CaGe3Se2S2 in P4/mmm
functional: PET-MAD-S 1.6 (machine-learned potential)
stiffness matrix element C44: 24.11 GPa

tetragonal Li2MgI4 in P-42m, no. 111
functional: PET-OMAD-S (machine-learned potential)
stiffness matrix element C44: 6.69 GPa